Formula; Symmetry; Method; Result
monoclinic C8H5NO; P21/c; r2SCAN+rVV10; "effective mass m_n* for electrons 2° away from the c axis 2.5 m0; electron effective mass along the b axis 9.1 m0; CB effective mass m_e* at 2° from the a* direction 14 m0"
tetragonal La2Pt4ZnSn3; P-4m2; r2SCAN; "nearest-neighbour Pt–Sn distance 2.60 Å; nearest-neighbour Pt–Zn distance 2.63 Å; nearest-neighbour La–Zn distance 3.47 Å"
triclinic C10H5ClF2N2OS; P-1; r2SCAN+rVV10; "nearest-neighbour C–Cl distance 1.71 Å; nearest-neighbour C–S distance 1.74 Å"
tetragonal Cs4Zr6BBr17; P-421m; r2SCAN+rVV10; "energy above the hull (EAH) 0.0 meV atom⁻¹; cohesive energy (E_coh) 4.29 eV per atom; theoretical density 4.49 g/cc"
Mg3Ag2Ga; P4/mmm; r2SCAN; "shear modulus 24.7 GPa; Young's modulus of elasticity 65.7 GPa; Poisson's coefficient ν 0.33; theoretical density 5.45 g/cc; K 64.7 GPa; Ranganathan–Ostoja-Starzewski anisotropy index 5.5"
rhombohedral Ca3Cu7Al2; R-3m; r2SCAN; DOS at the Fermi level 0.38 per eV per atom
Li2NpSnCl8; P-1; r2SCAN+U; μ_0M 0.10 T
Ag6Se2ClF; R3; r2SCAN; "number of 2p electrons per fluorine atom in filled states 5.7; occupied F 2p band center relative to the valence band maximum -4.07 eV"
hexagonal Tl3(CO3)F; P63/m; r2SCAN; theoretical density 7.82 g/cc
tetragonal Ta4Ru5Zn; P4/mmm; r2SCAN; "colour parameter L* 78; a* 0.00; b* coordinate in CIELAB colour space -1; metric chroma C*_ab 1"
orthorhombic LaPd2P; Cmcm; r2SCAN; "ε″ (interband, 0.5 eV) 65; ε″ (interband, 0.75 eV) 29; ε″ (interband, 1 eV) 19; ε″ (interband, 1.25 eV) 11; ε″ (interband, 1.5 eV) 11; ε″ (interband, 2 eV) 10"
tetragonal Sr2PtCu3Ga4; P-4m2; r2SCAN; "number of 5d electrons per platinum atom in filled states 9.1; occupied Pt 5d band center relative to the Fermi level -3.51 eV; number of 3d electrons per copper atom in filled states 9.7; occupied Cu 3d band center relative to the Fermi level -3.17 eV; number of 4s electrons per gallium atom in filled states 1.4; occupied Ga 4s band center relative to the Fermi level -6.25 eV"